* (110) cubic TiTaMoRh surface (F-43m), 4.4 Å thick film: HSE (remark: doubtful: it includes the strain energy of another functional's geometry) surface energy per unit area 2.67 J m-2
* FePt2, (10-10) film, about 15 Å thick, with Mn for the outermost Fe: HSE electronic density of states near the Fermi level (within about 0.2 eV) 0.336 states/eV per atom, spin polarisation in the vicinity of the Fermi level -31.51 %, maximum local spin moment 4.395 μ_B
* BaMgGaSn2 (I-4m2), (100) surface, 7.0 Å film: GGA-PBEsol surface energy per unit area 0.66 J m-2
* monoclinic Y2GaGe2 (C2/m): LDA cell volume per atom 20.4 A^3/atom
* hexagonal Lu5Si3 (P6_3/mcm), V_Si^0 defect, supercell of 32 atoms, under lutetium-rich conditions: r²SCAN defect formation enthalpy ΔHf 1.22 eV
* trigonal Mo3VS3Se5 (P3m1): LDA electronic density of states near the Fermi level (within about 0.4 eV) 0.270 states/eV per atom, spin polarisation in the vicinity of the Fermi level -2.52 %, maximum local spin moment 0.263 μ_B
* PdSnSe4 (C2/m), neutral Sn-on-Se antisite (next to 1 Pd and 2 Sn), 36-atom cell: r2SCAN+D3(BJ) mean outward relaxation of the nearest neighbours around the defect 0.094 Å, max. displacement of host atoms 0.213 Å
* CuTiGe (I4/mmm), Bi substituting for Ge, 1 in 18: r²SCAN cell length a 3.653 Å, c 13.20 Å, mean dopant-site bond length (CN = 9) 2.713 Å, lattice volume change on a per-atom basis 1.542 %
* hexagonal Nb4AlC2As (P-6m2): HSE12s calculated band gap 0.00 eV
* monoclinic Sr4CdCuP2As2 (Cm): BEEF-vdW electronic density of states near the Fermi level (within about 0.4 eV) 0.394 states/eV per atom
* (11-20) rhombohedral Pb4CdS3Se2 surface (R3m), 6.2 Å thick film: HSE (remark: doubtful: the cell's symmetry or starting geometry may have kept it from a lower structure) ionization potential 5.05 eV
* (110) chalcopyrite LiAlTe2 surface, 20.2 Å thick film: LDA (remark: doubtful: it includes the strain energy of another functional's geometry) surface energy per unit area 0.46 J m-2